| Formula | Symmetry | Theory | Remark | Optical absorption edge at 1 μm⁻¹ (direct transitions only) [eV] | Calculated energy difference ΔE (absorption onset minus band gap) [eV] | Optical absorption edge at 10 μm⁻¹ (direct transitions only) [eV] | α_direct at λ = 589 nm [per μm] | Limiting efficiency of a 0.5-micrometre-thick solar cell based on the direct absorption spectrum [%] |
|---|---|---|---|---|---|---|---|---|
| SrMnF6 | #166 | r2SCAN+U shifted to the HSE06 gap | - | 5.55 | 0.37 | 6.20 | 0.00 | 0.0 |
| C13H10O5 | #2 | r2SCAN+rVV10 shifted to the HSE06 gap | - | 3.97 | 0.12 | 4.75 | 0.00 | 0.1 |
| C6H16AuBF4N4 | #15 | r2SCAN+rVV10 shifted to the HSE06 gap | - | 2.87 | 0.00 | 2.87 | 0.00 | 6.1 |
| Ca3SbBO3 | #194 | r2SCAN shifted to the HSE06 gap | - | 3.22 | 0.33 | 3.31 | 0.00 | 2.4 |
| Y4CuO7 | #12 | r2SCAN shifted to the HSE06 gap | - | 3.65 | 0.02 | 3.65 | 0.00 | 0.7 |
| PdAl2Cl8 | P21/c | r2SCAN+rVV10 shifted to the HSE06 gap | - | 3.13 | 0.03 | 4.12 | 0.00 | 1.7 |
| ZnAl2Se2S2 | #6 | r2SCAN shifted to the HSE06 gap | - | 3.81 | 0.80 | 4.44 | 0.00 | 0.9 |
| C9H18Cl4N3O2P3 | #2 | r2SCAN+rVV10 shifted to the HSE06 gap | - | 5.91 | 0.05 | 7.47 | 0.00 | 0.0 |
| CsMnMoCl6 | #149 | r2SCAN+U+rVV10 shifted to the HSE06 gap | - | 4.19 | 0.53 | 5.61 | 0.00 | 0.0 |
| Ca(HF)(AsF6)2 | #14 | r2SCAN shifted to the HSE06 gap | - | 8.48 | 0.43 | 8.96 | 0.00 | 0.0 |
| Rb3Ce2TmS6 | #12 | r2SCAN+rVV10 shifted to the HSE06 gap | 4f levels left out | 3.11 | 0.07 | 5.42 | 0.00 | 2.9 |
| KScIn2Cl6 | #148 | r2SCAN+rVV10 shifted to the HSE06 gap | - | 4.10 | 0.02 | 4.16 | 0.00 | 0.0 |
| CaAlPO | #26 | r2SCAN shifted to the HSE06 gap | - | 3.29 | 0.35 | 3.80 | 0.00 | 2.0 |
| CsGdMgS3 | #63 | r2SCAN+rVV10 shifted to the HSE06 gap | - | 3.93 | 0.10 | 4.08 | 0.00 | 0.1 |
| C14H10ClN3S | #2 | r2SCAN+rVV10 shifted to the HSE06 gap | - | 4.06 | 0.00 | 4.20 | 0.00 | 0.0 |
| KLuZnS3 | #63 | r2SCAN shifted to the HSE06 gap | - | 3.87 | 0.14 | 4.48 | 0.00 | 0.1 |